DFT results

Compound; Symmetry; Case; Method; Remark; Base-10 logarithm of the diffusivity D (m²/s) at 100 °C; Base-10 logarithm of the diffusivity D (m²/s) at 400 °C; Base-10 logarithm of the diffusivity D (m²/s) at 800 °C; Apparent activation energy of the diffusion coefficient at 400 °C [eV]; log10 of the diffusion pre-exponential factor D0 (m²/s) at 400 °C
TaC; Fm-3m; interstitial helium (He_i) diffusion; r2SCAN+rVV10 + harmonic transition-state theory on rescaled r2SCAN geometries and vibrations; "not checked against measurements; the barrier differs much at the rougher settings that chose the path; most of the impurity would be trapped at vacancies, so a measured diffusivity would be lower"; -15.4; -11.3; -9.3; 0.69; -6.1
Nb4N3; I4/mmm; interstitial fluorine (F_i) diffusion, resting configuration: F substituting for N, displaced N atom pushed off its site, minimum-diffusivity direction, near-isotropic; r2SCAN + harmonic transition-state theory; "not checked against measurements; the lowest interstitial has a host atom off its site, which may take a high barrier to reach; most of the impurity would be trapped at vacancies, so a measured diffusivity would be lower"; -49.1; -30.1; -21.3; 3.15; -6.5
IrO2; P42/mnm; interstitial nitrogen (N_i) diffusion, at the energy minimum N displaces one O atom and sits on its lattice site; r2SCAN + harmonic transition-state theory; "not checked against measurements; most of the impurity would be trapped at vacancies, so a measured diffusivity would be lower"; -37.9; -23.6; -17.0; 2.37; -5.9
AuAl2; Fm-3m; interstitial bromine (Br_i) diffusion; PBEsol + harmonic transition-state theory on rescaled r2SCAN geometries and vibrations; "not checked against measurements; the lowest interstitial has a host atom off its site, which may take a high barrier to reach; in the undisturbed crystal it would dissolve less, bind to vacancies much more strongly and perhaps move faster; the barrier differs much at the rougher settings that chose the path; most of the impurity would be trapped at vacancies, so a measured diffusivity would be lower; reaching this path from the most stable site may cost more"; -14.8; -11.5; -9.9; 0.56; -7.3
TiAl3; I4/mmm; interstitial iodine (I_i) diffusion, I sits on an Al site and kicks that Al out at equilibrium, in the fastest direction, diffusion close to isotropic; r2SCAN + harmonic transition-state theory; "not checked against measurements; the lowest interstitial has a host atom off its site, which may take a high barrier to reach; a lower, broken-up form of the interstitial isn't counted; the small cell strains the saddle, raising its energy; one saddle of the network is mostly a move of host atoms, with an assumed prefactor; a lower path may have been missed; most of the impurity would be trapped at vacancies, so a measured diffusivity would be lower; reaching this path from the most stable site may cost more"; -38.3; -24.3; -17.8; 2.32; -6.9
ScAl; Pm-3m; interstitial helium (He_i) diffusion; r2SCAN + harmonic transition-state theory; "not checked against measurements; most of the impurity would be trapped at vacancies, so a measured diffusivity would be lower"; -11.5; -9.1; -8.0; 0.40; -6.1